Computed values

Task: estimate the r²SCAN50 result for 1T-Li2NiO2 (spins up-up-down).
Answer: magnetization M 0.13 μB/atom

Task: estimate the AM05+U result for RbFeO6I (P312) (at 5 GPa).
Answer: magnetization M 0.44 μB/atom

Task: estimate the PBEsol+SOC result for CsCl-type MnRh (spins up-up-down).
Answer: magnetization M 0.68 μB/atom

Q: What does PBEsol give for KCoBr3 (P63/mmc) (spins alternating (0001) planes)?
A: The magnetization M is 0.00 μB/atom.